DFT results

| crystal | symmetry | system | theory | remark | result |
|---|---|---|---|---|---|
| shorted metal-ferroelectric-metal structure of Pca2_1 Hf$_{0.5}$Zr$_{0.5}$O$_2$(001) with Ti-terminated TiN(111) as top and bottom electrodes | - | 8 cation planes thick, ordered alloy, rock-salt TiN strained to fit the film, abrupt single-domain model, polarization counted from cubic fluorite, polarized from bottom to top, with one added H atom between cation planes 7 and 8 from the bottom, one per 79 Å², neutral cell, planes counted from the interface that the polarization points away from | r²SCAN+rVV10 | not checked against measurements; the film became distorted at an interface | band shift ΔE in cation layer 7 (defective minus pristine, Fermi levels aligned) 0.14 eV; band shift ΔE in cation layer 8 (defective minus pristine, Fermi levels aligned) 0.05 eV |
| sulfur-doped P6₃mc InN with 2.78% substitution on the nitrogen sublattice (8.9×10²⁰ dopant atoms/cm³) | - | neutral dopants on a regular lattice, r2SCAN cell of the dopant-free crystal, SOC off | LAK on r²SCAN geometries | not checked against measurements | ΔE$_V$ on doping (host-core aligned) -0.042 eV; valence-band-edge spectral weight after doping 97 %; fraction of the valence band edge state on sulfur 0.6 %; conduction-band shift ΔE$_c$ relative to the undoped crystal, aligned at the host cores -0.006 eV; spectral weight retained by the conduction band edge 99 %; atom-projected weight of S at the conduction band edge E$_C$ 0.8 % |
| a parallel bilayer of GaSe-type AlSe on ZrS2 in AbC CaaC stacking | - | sites lettered from the bottom, anions in capitals, strained to a common lattice | optB86b-vdW | not checked against measurements; sensitive to the choice of valence shells | energy relative to AbC AbbA stacking 72.33 meV per unit cell; vertical distance between the nearest atomic planes of adjacent layers 3.628 Å |
| MgO | Fm-3m, #225 | magnesium-site iron, charge 0, spin 2, about C2h symmetry, nucleus: Mg with 6 O at 2.06 to 2.11 Å, 4.21 Å from the atom with the most spin, mean of 4 alike | hybrid DFT (HSE06) | the isotropic part lacks core polarization | isotropic hyperfine constant a(²⁵Mg) -0.47 MHz; b(²⁵Mg) = (A∥ − a)/2 -0.10 MHz |
| TeZn | F-43m, #216 | zinc-site tin, charge state 0, off-center Sn resembling a vacancy-interstitial pair, defect density 1e20 cm⁻³ | PBEsol (partly with r²SCAN force constants) + T-matrix and Boltzmann transport | the same calculation in r2SCAN missed its lab check | phonon thermal conductivity degradation (T = 300 K) 62 %; 300 K thermal resistivity rise due to defects 77 m K/kW |
| B$_2$H$_6$/hydroxylated β-Ga$_2$O$_3$(010) with terminal and bridging OH coverages of 5.8 and 5.8 nm⁻² respectively | - | coverage 0.73 × 10¹⁴ cm⁻², molecular state | r²SCAN+rVV10 | not checked against measurements | E$_{slab}$+ads − E$_{slab}$ − E$_{ads}$,free -0.44 eV |
| 4H-SiC | P63mc | Pd on Si's site, 4H polytype, charge 0, spin 1, on the hexagonal site of Si, about Cs symmetry, nucleus: C with 3 Si at 1.85 Å and 1 Pd at 2.08 Å, 2.08 Å from the atom with the most spin | PBEsol on HSE06 geometries | the ground state is unsure | ¹³C isotropic hyperfine parameter a$_{iso}$ 15.3 MHz; dipolar part of the ¹³C hyperfine interaction, (A∥ − A$_{iso}$)/2 12.4 MHz; Voronoi atomic spin population ρ 0.294 electrons |
| gas-phase abstraction Cu(P(CH3)3)(acac) + H → Cu(P(CH2)(CH3)2)(acac) + H2 | - | acac: acetylacetonate | PW6B95-D3(BJ)//ωB97X-D3(BJ) | the same calculation in ωB97M-V missed its lab check on activation energies | enthalpic barrier at 298 K from infinitely separated reactants along the doublet reaction path 23.4 kJ/mol |